Simulation summary

Pt3PdBi7Sb [R3] by GGA-PBE → density of states within about 0.4 eV of the Fermi energy 0.416 states/eV per atom, mixing energy relative to Pt₃PdBi₈ and Pt₃PdSb₈ in the R-3 structure 2.883 meV per atom
chalcopyrite ZnGeP₂, (110) slab, film 3.9 angstroms in thickness by LDA → surface energy 0.83 J/m²
Nb₅CN₄ [I4/m], (001) slab, film 6.6 angstroms in thickness by GGA-PBE → surface energy 1.37 J/m²
Ga₆PAs₅ [Cm] by HSE06@PBE → calculated E_gap 1.13 eV
ScNbSi₂ [Pmc2₁], (010) slab, film 15.6 angstroms in thickness by GGA-PBE → density of states within about 0.2 eV of the Fermi energy 0.560 states/eV per atom
Mg2Zn2SiGeS8 [C2/m] by MACE-MPA-0 (machine-learned potential) → bulk elastic modulus 73 GPa
PdNiGeSi [Pmn2₁], (010) slab, film 17.2 angstroms in thickness by GGA-PBE → surface energy 1.27 J/m²
Ga2AlP3 [I-4m2], (100) surface, 5.8 Å film by SevenNet-l3i5 (machine-learned potential) → surface energy 0.82 J/m²